Task: estimate the r²SCAN+rVV10 result for the reaction WF6 → WF5* + F* (opening one of the surface's Si-O bonds) on OH-terminated amorphous SiO$_2$ (4.1 OH nm⁻²) (surface cell area 1.45 nm²) (remark: one patch of a glass that a learned potential made; the slab has a lower form).
Answer: W–O separation at the saddle point for the bond that forms 1.98 Å, F–Si separation at the saddle point for the bond that forms 1.67 Å, d$_{TS}$(W–F) of the bond cleaved in the reaction 2.24 Å, d$_{TS}$(O–Si) of the bond cleaved in the reaction 2.18 Å and minimum possible magnitude of the transition state's imaginary frequency 78 cm-1

Q: What does r²SCAN+rVV10 give for the reaction WCl5 → WCl4* + Cl* on amorphous HfO2 with 6.7 OH per nm² (1.19 nm² cell) (remark: one patch of a glass that a learned potential made; other bonds change too)?
A: The W–O separation at the saddle point for the bond that forms is 1.76 Å, the Cl–Hf separation at the saddle point for the bond that forms is 3.43 Å, the d$_{TS}$(W–Cl) of the bond cleaved in the reaction is 2.66 Å, the minimum possible magnitude of the transition state's imaginary frequency is 46 cm-1 and the ZPE correction to the transition-state energy, relative to the separated reactants is 0.05 eV.

Q: What does r²SCAN+rVV10 give for the reaction WF6 → WF5* + F* on amorphous Al2O3 with 7.2 OH per nm² (1.11 nm² cell) (remark: one patch of a glass that a learned potential made; other bonds change too; the saddle may be that of another motion; the slab has a lower form)?
A: The W–O separation at the saddle point for the bond that forms is 1.77 Å, the F–Al separation at the saddle point for the bond that forms is 1.85 Å, the d$_{TS}$(W–F) of the bond cleaved in the reaction is 3.06 Å and the minimum possible magnitude of the transition state's imaginary frequency is 25 cm-1.